monoclinic InGa3Al2N6 (Cm, monoclinic), +3% biaxial strain in the (001) plane, other dimensions held by LDA → calculated band gap 1.7 eV